Simulation summary

ZrIr6Al intermetallic (P4/mmm) (under uniaxial strain of +2% in the [001] direction) was studied in vdW-DF-cx, where its density of states within about 0.2 eV of the Fermi level equals 0.886 states/eV per atom.
MoPt3Cu2 intermetallic (P4/mmm) (-0.5% (001) biaxial strain) was studied in PBEsol+SOC, where its density of states within about 0.2 eV of the Fermi level equals 0.656 states/eV per atom.
Pt3Cu3Al2 intermetallic (Pmmm) was studied in r2SCAN, where its density of states within about 0.2 eV of the Fermi level equals 0.228 states/eV per atom.
Within PBEsol, Heusler TiNi2Al (+1.6% (001) biaxial strain) is found to have a density of states within about 0.2 eV of the Fermi level of 0.862 states/eV per atom, a mean Fermi velocity of 2.861 10⁵ m/s, an energy relative to the unstrained cell of 3.980 meV/atom and a mean in-plane stress, positive in tension of 3.085 GPa.
WV4C5 (tungsten vanadium carbide) (P3m1) was studied in HSE06, where its density of states within about 0.2 eV of the Fermi level equals 0.405 states/eV per atom.
Ta3Cr3Ge2 (tantalum chromium germanide) (R32) was studied in r²SCAN-L, where its density of states within about 0.2 eV of the Fermi level equals 0.514 states/eV per atom.
Within r2SCAN, Lu (lutecium) (P6_3/mmc) (uniaxially strained by +1.5% along [11-20], zero transverse strain) is found to have a density of states within about 0.2 eV of the Fermi level of 1.655 states/eV per atom, a mean Fermi velocity of 3.021 10⁵ m/s, an energy relative to the unstrained cell of 1.956 meV/atom and a uniaxial stress, positive in tension of 1.358 GPa.
W2SeTe3 (Pm) was studied in rev-vdW-DF2, where its density of states within about 0.2 eV of the Fermi level equals 0.232 states/eV per atom.
BaLa4Y4 intermetallic (I4/mmm) was studied in PBEsol, where its density of states within about 0.2 eV of the Fermi level equals 1.516 states/eV per atom, its shear modulus (Hill average) equals 19.64 GPa, its Young's modulus (Hill average) equals 48.37 GPa, its elastic constant C11 equals 61.06 GPa, its elastic constant C12 equals 4.34 GPa and its elastic constant C13 equals 22.81 GPa.
La2FeRhGe4 (lanthanum iron rhodium germanide) (Amm2) was studied in LAK (remark: doubtful: the average over energy may be far from the value at the Fermi level itself, and can even change the other way), where its density of states within about 0.2 eV of the Fermi level equals 0.383 states/eV per atom.
SiC (P-4m2) was studied in r2SCAN, where its density of states within about 0.2 eV of the Fermi level equals 0.220 states/eV per atom.
Within SCAN+rVV10, Cr2Mn intermetallic (C2/m) (+3% (010) biaxial strain) is found to have a density of states within about 0.2 eV of the Fermi level of 1.164 states/eV per atom.
Within mBEEF, MnP-type palladium monogermanide is found to have a density of states within about 0.2 eV of the Fermi level of 0.226 states/eV per atom.
Within rSCAN, NbW6Al intermetallic (P4/mmm) is found to have a density of states within about 0.2 eV of the Fermi level of 0.713 states/eV per atom.
Ga5N2PAs2 (R3m) was studied in vdW-DF-cx, where its density of states within about 0.2 eV of the Fermi level equals 0.060 states/eV per atom.
BaSnBi2 intermetallic (Cmcm) was studied in v2-sregTM (remark: doubtful), where its density of states within about 0.2 eV of the Fermi level equals 0.426 states/eV per atom.